Within DFT (PBEsol), Ge1 N4 Si2 [No. 9] (-0.75% biaxial strain in the (001) plane) is found to have a strain energy E$_s$ of 1.914 meV per atom and a ⟨σ$_∥$⟩ (tension positive) of -3.868 GPa.